Simulation summary

When Al3BC3 (phase not stated) is measured, the shear modulus is 64 GPa (ceramic) and the Young's modulus is 163 GPa (ceramic). According to r²SCAN+rVV10, Al3BC3 [P63/mmc] has a G-modulus of 60 GPa and a Young's modulus E of 160 GPa. According to DFT (r2SCAN), SrPdPb [Pnma] has a net spin moment of 0.0 μB per atom. According to AMSET without the carriers' screening of phonons (r²SCAN's bands fitted to HSE06's, with spin-orbit coupling), Th3PN3 [R-3] has a hole mobility at 600 K (AMSET) of 4 cm²/(V s), an AMSET-calculated p-type power factor maximized over carrier concentration at 600 K of 7.9 μW/(cm K²), a Seebeck coefficient calculated with AMSET at 600 K and a hole concentration of 10¹⁹ cm⁻³ of 518 μV K⁻¹, a ZT_max (p-type, T = 600 K, κ_ph assumed) of 0.41, a hole drift mobility along the second-best axis at T = 600 K from AMSET of 2 cm²/(V s) and a polar optical phonon scattering rate of holes in the pure crystal at 600 K of 228.2 per ps. According to r²SCAN, with independent particles, Y4SbTe3 [Pm-3m] has a k (film, λ = 365 nm) of 1.15 and a n (film, λ = 365 nm) of 2.61.